Calculated properties

[r²SCAN+rVV10//rev-vdW-DF2] surface reaction Al(CH₃CH(CH₂)CH₃)3I(ads) → Al(CH₃CH(CH₂)CH₃)3(ads) + I(ads) on aluminum-terminated γ-TiAl(110) (remark: this method puts whole depositions too far uphill; the slab's lower magnetic state isn't used): reaction energy with each species adsorbed separately = -0.10 eV
[dielectric-dependent r²SCAN hybrid on r²SCAN geometries] boron nitride (F4̄3m, no. 216), Lomer dislocation, Burgers vector 1/2⟨110⟩, line along ⟨110⟩, glide plane (001), lowest core structure found, dipole array with cores 11 Å apart (remark: the same calculation in HSE06 missed its lab check; the crystal between the cell's cores is strongly sheared): energy of the highest occupied state above the bulk valence band maximum, taken over both cores, for a bulk band gap of 6.68 eV = 1.76 eV, lowest unoccupied state above the bulk valence band maximum, over both dislocation cores, for a bulk band gap of 6.68 eV = 5.55 eV
[BEEF-vdW on rev-vdW-DF2 geometries] α-Al₂O₃(0001) hydroxylated to 15.3 bridge-bonded OH per nm², ordered monolayer of the silanetriol C12H12O3Si (O-H* + R-Si(OH)3 → O-Si(OH)2R* + H2O, R = biphenyl-4-yl), 5.11 molecules per nm², 2 per cell (remark: not checked against measurements; the silanes aren't cross-linked): SAM formation energy per molecule vs the unfunctionalized surface and gas-phase precursor (negative if exothermic) = 1.23 eV
[r²SCAN-D4//ωB97X-D3(BJ)] dissociative electron attachment to gas-phase SnH₂(PH₃) giving SnH(PH₃)⁻ (a weakly bound complex of fragments) + H (remark: not checked against measurements; a ground state's spin is unsure): thermodynamic energy threshold E_thr at 0 K = 1.81 eV
[r²SCAN+rVV10] Si2Cl6 adsorbed on Si(111), with one H on each top Si atom, coverage 0.87 per nm², intact: adsorption-induced deformation energy of the surface = 0.00 eV, ΔE_def of the adsorbate = 0.00 eV, interaction energy between the distorted adsorbate and distorted surface = -0.31 eV, nonlocal vdW term of the adsorption energy = -0.28 eV
[optB88-vdW//r²SCAN+rVV10] pristine TiN(100), bis(cyclopentadienyl)dihydridomolybdenum adsorbed on a full inhibitor layer of butanethiol (bound by BuSH → C4H9S* + ½ H2; 5.6 per nm²), 1.78 nm² cell (remark: not checked against measurements; the reference layer relaxed to a lower form): energy change on adsorption of the intact molecule (negative if bound) = -0.53 eV
[DD-PBE0 on HSE06 geometries] zinc-blende SiGe, B at an interstitial site (Bᵢ), an ordered alloy, charge 0, spin 1/2, about Cs symmetry, nucleus: Si with 1 B at 1.95 Å and 3 Ge at 2.38 to 2.45 Å, 3.31 Å from the atom with the most spin (remark: this charge is never the stable one; the isotropic part lacks core polarization): ²⁹Si isotropic hyperfine coupling constant = -71.1 MHz, anisotropic ²⁹Si hyperfine constant b (A∥ = a + 2b) = -1.91 MHz
[transition-state theory on CCSD(T)//PBE0-D3(BJ)] gas-phase reaction Al(OiPr)3 + NH3 → Al(NH2)(OiPr)2 + iPrOH (remark: not checked against measurements; the saddle lies below the separated products; the reactants first form a complex; the barrier from the reactants' complex may be much higher): log10(k′/s⁻¹), with k′ the pseudo-first-order rate constant at 100 Pa co-reactant and 200 °C = 4.8, log10(k′/s⁻¹), with k′ the pseudo-first-order rate constant at 100 Pa co-reactant and 300 °C = 4.9, log10(k′/s⁻¹), with k′ the pseudo-first-order rate constant at 100 Pa co-reactant and 400 °C = 4.6